Computed values

Y2Hf2O5Se2 [I4/mmm], partner: Ag(001), face: (0 0 1) by r2SCAN+rVV10 → interfacial adhesion work W_adh with Ag(001) at the r²SCAN+rVV10 level 0.65 J/m2